Calculated properties

Crystal, Symmetry, Case, Method, Remark, Result
orthorhombic MgSr4Ba, Amm2, -, PET-OMat-S (machine-learned potential), without LO-TO splitting, ω_max(Γ) 104 1/cm
orthorhombic Ga4PtIrSr2, Amm2, +1.5% equibiaxial strain in (001), PET-MAD-S 1.6 (machine-learned potential), -, elastic strain energy 4.481 meV/atom; half-trace of the in-plane stress tensor (compression negative) 2.201 GPa
orthorhombic Mo5Al3, Imm2, -, DFT (PBEsol), -, DOS within ~0.2 eV of E_F 0.749 states/eV per atom
CuBSSe, Cc, -, M05-2X, -, calculated E_g (direct) 4.829 eV